DFT results

r2SCAN+rVV10 run on α-AlF3(01-12) with one extra AlF3 formula unit, reaction Al(acnac)* + 2 F* → AlF2(acnac)(g) (acnac = 4-iminopent-2-en-2-olate) at the added Al atom (originally bonded to 5 F), simulation cell with a 1.92 nm² cross-section parallel to the surface (remark: not checked against measurements; a state may be metastable) finished: energy change on desorption of the etch product = 2.93 eV
r2SCAN+rVV10 run on fluorine-terminated bixbyite-type Y2O3(111) with a F surface density of 3.1 nm⁻², reaction YI3* → Y vacancy + YI3(g) at a top Y atom (originally bonded to 3 O and 3 F), simulation cell with a 1.94 nm² cross-section parallel to the surface (remark: not checked against measurements; a state may be metastable) finished: energy change on desorption of the etch product = 8.27 eV